DFT results

1. tetragonal FeCaSrBaS6 (P4_2/mmc, no. 131): HSE06 net spin moment 0.40 μB per atom
2. tetragonal Ga2Rh4CrAl (P4/mmm, no. 123), at 12 GPa: PBEsol net spin moment 0.00 μB per atom